Simulation summary

| crystal | system | theory | remark | height along the surface normal, measured from the adsorbate-free slab's topmost heavy atom [angstrom] |
|---|---|---|---|---|
| bare monoclinic HfO2(-111) | Cl atom (bonded to Si, and to Hf of the surface; Cl-Si 2.15 Å, Cl-surface Hf 2.83 Å) of intact adsorbed Si2Cl6, coverage 0.76 per nm² | r²SCAN+rVV10 | at best metastable, as a reacted form is lower | 1.3 |